First-principles data

- Si3N4, silicon recoil atom, β-Si3N4 lattice, 182 atoms, T = 0 K, one run, 39.1 eV primary knock-on atom with 4 bonds to N, launched about 3° from directly away from one bond partner, at 68° to the vector to a bonded neighbour and 87° to c, aimed to miss the N atom 4.8 Å ahead by 1.4 Å: HSE06 on r2SCAN geometries (remark: not checked against measurements) potential energy over the perfect crystal's (at the trajectory's highest frame) 31.68 eV